[r²SCAN] V_O in an Mo(110)/a-SiO2/Mo(110) stack with 1.8 extra O atoms per nm², in a-SiO2, 7.7 Å from the outermost atomic plane of the electrode at interface 2, coordinated by 2 Si, 8.9×10¹³ cm⁻² (remark: one site in one model; includes a wider rearrangement of the stack; not checked against measurements): defect formation energy at the electrode Fermi level, referenced to O2 molecules = 5.35 eV, O scavenging energy, site to electrode interstitial (negative if favorable) = 4.38 eV
[DD-r2SCAN] quartz (O2Si) (P3_221), nearest-neighbor O(i)–P(Si) pair, most favourable atomic arrangement for each defect charge (remark: not checked against measurements): acceptor ionization energy (0/1-) = 5.06 eV, linear pressure coefficient of ε(0/-1) − E_VBM = 79 meV/GPa, pressure derivative of the (0/-1) level depth below the conduction-band minimum = 50 meV/GPa
[rev-vdW-DF2] adsorbed SiBr2N(CH3)2 on Si-terminated C54-TiSi2(111): nearest surface Si distance from adsorbate N = 1.99 Å, nearest surface Ti distance from adsorbate Si = 2.55 Å, shortest adsorbate-surface Si-Si bond length = 2.77 Å, maximum C-N bond length within the adsorbate = 1.49 Å, intra-adsorbate N–Si bond length = 1.93 Å, maximum Si-Br bond length within the adsorbate = 2.31 Å
[ωB97M-V//ωB97X-D3(BJ)] the gas-phase dissociative electron attachment e⁻ + NOI → NI⁻ (as loosely held pieces) + O (remark: not checked against measurements): thermochemical threshold at 0 K = 3.94 eV